DFT results

1. CaYAgAl (F-43m, no. 216): PET-OMat-S (machine-learned potential) lowest ω_opt(Γ) (< 0 if imaginary) 81.16 1/cm
2. Zr2VMnGe2 (P-4m2, no. 115), Cr substitutional on Mn, 1-in-4 replacement: r2SCAN meta-GGA (remark: doubtful) cell length a 3.772 angstrom, lattice constant c 7.219 angstrom, mean dopant–neighbour distance over the 8 closest atoms 2.617 angstrom, volumetric strain based on volume per atom 0.044 %
3. Sc2Zn3Al (P63/mmc, no. 194), neutral vacant Zn site, 36-atom simulation cell: r²SCAN+D3(BJ) density of states N(E) averaged over approximately EF ± 0.4 eV 0.710 states/eV per atom
4. ordered In0.25Al0.75P0.5Sb0.5 (R3m, no. 160), Sn substitutional on Sb (next to 4 Al), 1-in-8 replacement: DFT (PBEsol) (remark: doubtful: the moment doesn't fit the electron count, so bands are partly filled on this k-mesh) total spin moment ms of the cell 0.556 μ_B, maximum site-projected spin moment 0.082 μ_B
5. DyCuAl (P-62m, no. 189): PBEsol+SOC density of states N(E) averaged over approximately EF ± 0.2 eV 2.716 states/eV per atom, maximum site-projected spin moment 4.590 μ_B, largest orbital moment magnitude on any atom 2.910 μ_B
6. Y3AsSb2 (Fmmm, no. 69): WC density of states N(E) averaged over approximately EF ± 0.4 eV 0.136 states/eV per atom
7. O1-NiO2 (P-3m1, no. 164), Na substitutional on Ni, 1-in-9 replacement: r²SCAN+rVV10 total spin moment ms of the cell 3 μ_B, maximum site-projected spin moment 0.405 μ_B
8. NbRh5In4 (P4/mmm, no. 123): r2SCAN meta-GGA volume 16.3 A^3/atom